DFT results

When Cs₂PdF₃Cl (Amm2) is calculated with HSE06, the ρ is 4.050 g/cc, the nearest-neighbor distance averaged over all atoms is 2.335 angstrom, the cell parameter a is 4.139 angstrom, the lattice constant b is 10.39 angstrom, the lattice parameter c is 8.857 angstrom and the average distance from the Cl site to the atoms in its nearest-neighbour shell is 2.275 angstrom. We ran r²SCAN on CoPtSi2 (Pmc21) and found that its ρ is 9.769 g/cc, its nearest-neighbor distance averaged over all atoms is 2.286 angstrom, its cell parameter a is 3.381 angstrom, its lattice constant b is 5.913 angstrom, its lattice parameter c is 5.275 angstrom and its average nearest-neighbor distance at the 10-coordinate Co site is 2.505 angstrom.